Calculated properties

With MACE-MPA-0 (machine-learned potential), we obtain for AgMgCuSe2 (P2/c) (remark: without LO-TO splitting) an ω_max(Γ) of 284 1/cm.
Calculations on tetragonal B3As2Sb (I-4m2) with DFT (r2SCAN) (remark: without LO-TO splitting) yield an ω_max(Γ) of 695 1/cm.
With PET-OMAD-S (machine-learned potential), we obtain for monoclinic Pb6Se3TeS2 (C2/m) (remark: without LO-TO splitting) an ω_max(Γ) of 182 1/cm.
Calculations on monoclinic FrNa2I2Br (Cm) with DFT (r2SCAN) (remark: without LO-TO splitting) yield an ω_max(Γ) of 170 1/cm.
Calculations on CoAuP (P4/nmm) with N12 (remark: doubtful: it relaxed to a cell whose proportions differ from the given one's by over 8%; without LO-TO splitting) yield an ω_max(Γ) of 387 1/cm.
With DFT (r2SCAN), we obtain for CuAl2Si (P63/mmc) (remark: without LO-TO splitting) an ω_max(Γ) of 323 1/cm.
Calculations on Ga2Al2P3Sb (R3m) (+6.75% shear strain between [0001] and [1-100]) with MACE-MPA-0 (machine-learned potential) (remark: without LO-TO splitting) yield an ω_max(Γ) of 431 1/cm.
Calculations on KGeSb (P3m1) with DFT (r2SCAN) (remark: without LO-TO splitting) yield an ω_max(Γ) of 219 1/cm.